* monoclinic hafnium dioxide, substitutional Cu on the Hf site, total spin moment of 1 μB in the 0 charge state and 2 μB in the -1 charge state, with a metastable structure in the -1 charge state: HSE06 + one-dimensional multiphonon theory (remark: the same atoms are lower as another defect; the host also self-traps holes; near or past the s-wave limit, so it only shows fast capture; such values missed their lab check badly, and real capture can be far faster) hole trapping cross-section at 300 K, direct multiphonon mechanism, trap charge -1 before capture 1.6e-14 cm², hole trapping cross-section at 150 K, direct multiphonon mechanism, trap charge -1 before capture 3.1e-14 cm², hole trapping cross-section at 450 K, direct multiphonon mechanism, trap charge -1 before capture 1e-14 cm², hole capture coefficient Cp at 300 K by direct multiphonon capture, initial charge state -1 1e-07 cm³/s, thermal activation energy of σp near 300 K, hole capture by the defect in charge state -1 -0.03 eV
* InGaZnO4 (indium gallium zinc oxide) (P2/m, #10), oxygen–indium divacancy (V_{O}–V_{In}), cation-ordered, In site with 6 O neighbours (mean 2.19 Å) and O site with 3 In + 1 Zn neighbours (mean 2.12 Å), moment 2 μB in charge state +1 and 1 μB in charge state 0: HISS + one-dimensional multiphonon theory with HSE06 coupling (remark: one charge is never the lowest (negative U); from an extrapolated curve; other routes probably dominate; such values missed their lab check badly, and real capture can be far faster) electron-capture cross section of the +1 charge state at 300 K, direct multiphonon process 1.1e-19 cm²
* β-trisilicon tetranitride, substitutional S on the N site, N site in a shell of 3 Si, mean radius 1.73 Å, charge states +1 and 0 with net moments of 0 μB and 1 μB respectively: r2SCAN + one-dimensional multiphonon theory with HSE06 coupling (remark: one charge is never the lowest (negative U); one vibration describes it poorly; such values missed their lab check badly, and real capture can be far faster) hole trapping cross-section at 300 K, direct multiphonon mechanism, trap charge 0 before capture 1.2e-18 cm²
* wurtzite GaN (P63mc), Mn on Ga's site, net spin 3 μB at charge +1 and 4 μB at charge 0: HISS + one-dimensional multiphonon theory with HSE06 coupling (remark: from an extrapolated curve; such values missed their lab check badly, and real capture can be far faster) hole trapping cross-section at 300 K, direct multiphonon mechanism, trap charge 0 before capture 1.6e-14 cm²
* diamond cubic elemental silicon, Ni substitutional, total magnetization (μB): 1 for q = -1, 2 for q = -2: HISS + one-dimensional multiphonon theory with HSE06 coupling (remark: the spin is unsure; the carrier changes its orbital on the way; such values missed their lab check badly, and real capture can be far faster) electron-capture cross section of the -1 charge state at 300 K, direct multiphonon process 1.4e-17 cm²
* 4H-carborundum, W interstitial defect, total magnetization (μB): 0 for q = +2, 1 for q = +1: HSE06 + one-dimensional multiphonon theory (remark: depends on where the coupling is taken; such values missed their lab check badly, and real capture can be far faster) hole trapping cross-section at 300 K, direct multiphonon mechanism, trap charge +1 before capture 2e-21 cm², hole trapping cross-section at 150 K, direct multiphonon mechanism, trap charge +1 before capture 2.4e-22 cm², hole trapping cross-section at 450 K, direct multiphonon mechanism, trap charge +1 before capture 7.2e-21 cm², hole capture coefficient Cp at 300 K by direct multiphonon capture, initial charge state +1 1.9e-14 cm³/s, thermal activation energy of σp near 300 K, hole capture by the defect in charge state +1 0.08 eV
* α-quartz silicon(IV) oxide (P3_221, #154), C interstitial defect, total magnetization (μB): 0 for q = 0, 1 for q = -1: r2SCAN + one-dimensional multiphonon theory with HSE06 coupling (remark: one vibration describes it poorly; other routes probably dominate; such values missed their lab check badly, and real capture can be far faster) hole trapping cross-section at 300 K, direct multiphonon mechanism, trap charge -1 before capture 1.4e-23 cm²
* β-Ga2O3 (C2/m), vacancy of Ga, on the Ga site with 4 O neighbours at a mean 1.84 Å, net spin 3 μB at charge +2 and 2 μB at charge +1: HSE06 + one-dimensional multiphonon theory (remark: the same atoms are lower as another defect; the spin is unsure; the host also self-traps holes; the repulsion is overstated; such values missed their lab check badly, and real capture can be far faster) hole trapping cross-section at 300 K, direct multiphonon mechanism, trap charge +1 before capture 8e-22 cm², hole trapping cross-section at 150 K, direct multiphonon mechanism, trap charge +1 before capture 3e-24 cm², hole trapping cross-section at 450 K, direct multiphonon mechanism, trap charge +1 before capture 1.2e-20 cm², hole capture coefficient Cp at 300 K by direct multiphonon capture, initial charge state +1 4.9e-15 cm³/s, thermal activation energy of σp near 300 K, hole capture by the defect in charge state +1 0.19 eV